Simulation summary

1. YAg$_2$Zn$_{10}$ [Fmmm, orthorhombic]: r²SCAN R at λ = 450 nm 63 %, R at λ = 550 nm 62 %, R at λ = 633 nm 63 %, R at λ = 650 nm 65 %
2. AgAsO$_4$ [C2/c, monoclinic]: r²SCAN hole effective mass m$_h$* at 7° to the [10$\bar{1}$] axis 1.9 m_e, b-axis hole effective mass 6.3 m_e, hole effective mass m$_h$* at 10° to the [101] axis 12 m_e